Formula & Symmetry & Functional & Result \\
\hline
MgUI6 & P-31m & r2SCAN+rVV10 & DOS effective mass m_d* of the conduction band 11 m₀; CB effective density of states at 300 K 9.8e+20 cm⁻³; ΔE to next CB (same spin) 0.00 eV; hole effective mass 11 m₀; m_h* (DOS) 7.8 m₀; hole effective density of states (Nv) at 300 K 5.4e+20 cm⁻³ \\
C24H16Au2N8Pt & #2 & r2SCAN+rVV10 & DOS effective mass m_d* of the conduction band 3.3 m₀; CB effective density of states at 300 K 1.5e+20 cm⁻³; gap to the next-higher conduction band 0.60 eV; hole effective mass 11 m₀; m_h* (DOS) 7.1 m₀; hole effective density of states (Nv) at 300 K 4.8e+20 cm⁻³ \\
Rb4SiO4 & #15 & DFT-r2SCAN & DOS effective mass m_d* of the conduction band 0.46 m₀; CB effective density of states at 300 K 7.8e+18 cm⁻³; gap to the next-higher conduction band 1.14 eV; hole effective mass 8.0 m₀; m_h* (DOS) 12 m₀; hole effective density of states (Nv) at 300 K 1.1e+21 cm⁻³ \\
Sr5(BO3)3F & #62 & DFT-r2SCAN & DOS effective mass m_d* of the conduction band 0.54 m₀; CB effective density of states at 300 K 1e+19 cm⁻³; gap to the next-higher conduction band 0.48 eV; hole effective mass 14 m₀; m_h* (DOS) 13 m₀; hole effective density of states (Nv) at 300 K 1.2e+21 cm⁻³ \\
Rb2RuBr6 & Fm-3m & r2SCAN+rVV10 & DOS effective mass m_d* of the conduction band 2.0 m₀; CB effective density of states at 300 K 7.2e+19 cm⁻³; ΔE to next CB (same spin) 0.00 eV; E_CBM(opposite spin) − E_CBM 0.88 eV; hole effective mass 3.3 m₀; m_h* (DOS) 5.6 m₀ \\
Sr2LuOsO6 & #14 & DFT-r2SCAN & DOS effective mass m_d* of the conduction band 1.8 m₀; CB effective density of states at 300 K 6.2e+19 cm⁻³; ΔE to next CB (same spin) 0.44 eV; hole effective mass 3.2 m₀; m_h* (DOS) 4.7 m₀; hole effective density of states (Nv) at 300 K 2.5e+20 cm⁻³ \\
RbKS & Pnma & r2SCAN+rVV10 & DOS effective mass m_d* of the conduction band 0.32 m₀; CB effective density of states at 300 K 4.6e+18 cm⁻³; gap to the next-higher conduction band 1.11 eV; hole effective mass 3.4 m₀; m_h* (DOS) 3.7 m₀; hole effective density of states (Nv) at 300 K 1.8e+20 cm⁻³ \\
TcC4H6S4 & #12 & r2SCAN+rVV10 & DOS effective mass m_d* of the conduction band 6.9 m₀; CB effective density of states at 300 K 4.5e+20 cm⁻³; gap to the next-higher conduction band 0.34 eV; hole effective mass 5.9 m₀; m_h* (DOS) 8.1 m₀; hole effective density of states (Nv) at 300 K 5.8e+20 cm⁻³ \\
Ca6Cr2N6H & R-3 & DFT-r2SCAN & DOS effective mass m_d* of the conduction band 3.5 m₀; CB effective density of states at 300 K 1.6e+20 cm⁻³; ΔE to next CB (same spin) 0.02 eV; hole effective mass 7.0 m₀; m_h* (DOS) 7.4 m₀; hole effective density of states (Nv) at 300 K 5e+20 cm⁻³ \\
CsK2PuF6 & #146 & DFT-r2SCAN & DOS effective mass m_d* of the conduction band 14 m₀; CB effective density of states at 300 K 1.3e+21 cm⁻³; ΔE to next CB (same spin) 0.02 eV; E_CBM(opposite spin) − E_CBM 0.56 eV; m_h* (DOS) 30 m₀; hole effective density of states (Nv) at 300 K 4.2e+21 cm⁻³ \\
K2SrNb6Cl18 & R-3 & DFT-r2SCAN & DOS effective mass m_d* of the conduction band 17 m₀; CB effective density of states at 300 K 1.8e+21 cm⁻³; gap to the next-higher conduction band 0.00 eV; hole effective mass 14 m₀; m_h* (DOS) 6.2 m₀; hole effective density of states (Nv) at 300 K 3.9e+20 cm⁻³ \\
La3IrO7 & #63 & DFT-r2SCAN & DOS effective mass m_d* of the conduction band 6.7 m₀; CB effective density of states at 300 K 4.4e+20 cm⁻³; ΔE to next CB (same spin) 0.00 eV; hole effective mass 5.1 m₀; m_h* (DOS) 7.0 m₀; hole effective density of states (Nv) at 300 K 4.6e+20 cm⁻³ \\